RPBE//rev-vdW-DF2 run on Al(C2H5)2Cl(ads) on NiAl(100) with Al termination (remark: the same calculation in rev-vdW-DF2 missed its lab check; some starts fell apart, so it may be short-lived) finished: adsorption energy (negative if bound) = -0.97 eV, formation energy (against Al(s), CH4(g), HCl(g) and H2(g)) = 1.17 eV
ωB97M-V//r2SCAN+rVV10 run on adsorbed SiF4 on Si(111):Cl with every surface Si site bearing one Cl, non-dissociative adsorption, θ = 0.87 nm⁻² (remark: not checked against measurements) finished: adsorption energy (negative if bound) = -0.18 eV
rev-vdW-DF2//r2SCAN+rVV10 run on ClF3 adsorbed on chlorinated monoclinic HfO2(-111), with 2.3 terminal Cl and 6.9 bridging Cl per nm², coverage 0.76 per nm², intact (remark: not checked against measurements; partly dissociated, with a bond stretched by over 18%; at best metastable, as a reacted form is lower in r2SCAN+rVV10) finished: adsorption energy (negative if bound) = -0.63 eV
HSE06-D3//r2SCAN+rVV10 run on XeF2 adsorbed on the clean La2O3(0001) surface of the hexagonal phase, non-dissociative adsorption, θ = 0.83 nm⁻² (remark: not checked against measurements; at best metastable, as a reacted form is lower in r2SCAN+rVV10) finished: adsorption energy (negative if bound) = -0.59 eV
r2SCAN+rVV10//rev-vdW-DF2 run on Al(iPr-amd)I2 adsorbed on Al/Cu-terminated η2-CuAl(001) (axes b < c < a), iPr-amd: N,N'-diisopropylacetamidinate (remark: the same calculation in rev-vdW-DF2 missed its lab check; some starts fell apart, so it may be short-lived) finished: adsorption energy (negative if bound) = -2.07 eV, formation energy (against Al(s), CH4(g), NH3(g), HI(g) and H2(g)) = 1.90 eV
r2SCAN+rVV10//rev-vdW-DF2 run on Rh(C2H4)2(acetylacetonate) adsorbed on the Rh(111) surface pre-covered by 15.9 Zn atoms per nm², 1.57 nm² cell, acac: acetylacetonate (remark: the same calculation in rev-vdW-DF2 missed its lab check on clean surfaces; the slab's lower magnetic state isn't used) finished: adsorption energy (negative if bound) = -1.00 eV
r2SCAN+rVV10//rev-vdW-DF2 run on Rh(CH2CHCH2)(CO)2 adsorbed on Si-terminated MnP-type RhSi(011) (axes b < a < c) precovered with 7.6 CH3 per nm², surface cell area 1.58 nm² (remark: the same calculation in rev-vdW-DF2 missed its lab check on clean surfaces; the layer rearranges into a higher form than its reference, and a lower one may exist; the search may have missed a lower arrangement of the layer) finished: adsorption energy (negative if bound) = -1.05 eV, change in adsorption energy from the clean surface (positive if weaker) = 2.11 eV
HSE06-D3//r2SCAN+rVV10 run on RuO4 on suspended monolayer hexagonal BN, non-dissociative adsorption, θ = 0.74 nm⁻² (remark: not checked against measurements) finished: adsorption energy (negative if bound) = -0.36 eV
HSE06-D3//r2SCAN+rVV10 run on SF6 on clean β-Si3N4(0001), non-dissociative adsorption, θ = 0.67 nm⁻² (remark: not checked against measurements; the surface is metastable, as it has a lower form; at best metastable, as a reacted form is lower in r2SCAN+rVV10) finished: adsorption energy (negative if bound) = -0.35 eV
rev-vdW-DF2 run on RuCl4 adsorbed on Ru(0001) with an O precoverage of 9.8 nm⁻², surface cell area 1.02 nm² (remark: this method missed its lab check on clean surfaces) finished: adsorption energy (negative if bound) = -2.60 eV
rev-vdW-DF2 run on Al(CH3CH(CH2)CH3)F2 adsorbed on Al/Ru-terminated RuAl(110) (remark: this method missed its lab check) finished: adsorption energy (negative if bound) = -1.90 eV, formation energy (against Al(s), CH4(g), HF(g) and H2(g)) = -2.02 eV
RPBE//rev-vdW-DF2 run on Si2H6 on Mo(321) with 3.0 preadsorbed (CH3)3CN per nm², surface cell area 1.67 nm² (remark: the same calculation in rev-vdW-DF2 missed its lab check on clean surfaces; an adsorbed state may be short-lived; only a state on top of the layer, and a chemisorbed one may have been missed; it may split as it lands; the layer has a lower arrangement that the search missed) finished: adsorption energy (negative if bound) = 0.23 eV
r2SCAN+rVV10 run on Cl2 on the bare (111) surface of bixbyite In2O3, non-dissociative adsorption, θ = 0.56 nm⁻² (remark: not checked against measurements; at best metastable, as a reacted form is lower in r2SCAN+rVV10) finished: adsorption energy (negative if bound) = -0.67 eV
rev-vdW-DF2 run on AlHI2 adsorbed on Al/Cu-terminated θ-CuAl2(101) (remark: this method missed its lab check) finished: adsorption energy (negative if bound) = -1.76 eV, formation energy (against Al(s), HI(g) and H2(g)) = -3.18 eV
rev-vdW-DF2 run on Ni(tmeda)Cl2 adsorbed on Ni/Si-terminated NiSi(111) precovered with 2.6 N(CH3)2 per nm², 1.54 nm² cell, tmeda: tetramethylethylenediamine (remark: this method missed its lab check on clean surfaces; an adsorbed state may be short-lived) finished: adsorption energy (negative if bound) = -0.86 eV
rev-vdW-DF2 run on CH3(ads) on (Al,Rh)-terminated RhAl(110) with Cl preadsorbed at 4.0 nm⁻², surface cell area 1.01 nm² (remark: this method missed its lab check on clean surfaces) finished: adsorption energy (negative if bound) = -1.69 eV, change in adsorption energy from the clean surface (positive if weaker) = 0.24 eV
r2SCAN+rVV10//rev-vdW-DF2 run on Al(MeCp)(CH3)2 adsorbed on Al-terminated D023-ZrAl3(110) (remark: the same calculation in rev-vdW-DF2 missed its lab check; some starts fell apart, so it may be short-lived) finished: adsorption energy (negative if bound) = -1.68 eV, formation energy (against Al(s), CH4(g) and H2(g)) = 6.81 eV
rev-vdW-DF2//r2SCAN+rVV10 run on PH3 on hydroxylated monoclinic ZrO2(001) with 7.5 bridging OH per nm², non-dissociative adsorption, θ = 0.93 nm⁻² (remark: not checked against measurements) finished: adsorption energy (negative if bound) = -0.44 eV
HSE06-D3//r2SCAN+rVV10 run on MgCp2 adsorbed on bare GaN(10-10), coverage 1.01 per nm², intact (remark: not checked against measurements; partly dissociated, with a bond stretched by over 18%) finished: adsorption energy (negative if bound) = -3.34 eV
vdW-DF2 run on acetylacetone (enol) adsorbed on bare WC(0001), ending in W, non-dissociative adsorption, θ = 1.14 nm⁻² (remark: the same calculation in r2SCAN+rVV10 missed its lab check) finished: adsorption energy (negative if bound) = -1.20 eV
RPBE-D3//r2SCAN+rVV10 run on GaMe3 adsorbed on Ge(111), with one Cl on each top Ge atom, non-dissociative adsorption, θ = 0.80 nm⁻² (remark: not checked against measurements) finished: adsorption energy (negative if bound) = -0.36 eV
RPBE//rev-vdW-DF2 run on SiHCl3 on Si-terminated C54 TiSi2(111) with a preadsorbed iodine density of 5.9 × 10¹⁴ atoms/cm², surface cell area 1.36 nm² (remark: the same calculation in rev-vdW-DF2 missed its lab check on clean surfaces; the layer has a lower arrangement that the search missed) finished: adsorption energy (negative if bound) = 0.41 eV
rev-vdW-DF2//r2SCAN+rVV10 run on Pt(MeCp)Me3 adsorbed on bare GaAs(110), non-dissociative adsorption, θ = 0.74 nm⁻² (remark: the same calculation in r2SCAN+rVV10 missed its lab check; partly dissociated, with a bond stretched by over 18%) finished: adsorption energy (negative if bound) = -0.80 eV
rev-vdW-DF2 run on Al(CH3)3 adsorbed on Al-terminated Al3Ta(110) precovered with 8.6 CH3 per nm², 1.4 nm² cell (remark: this method missed its lab check on clean surfaces; an adsorbed state may be short-lived; it may split as it lands; the layer has a lower arrangement that the search missed) finished: adsorption energy (negative if bound) = -0.50 eV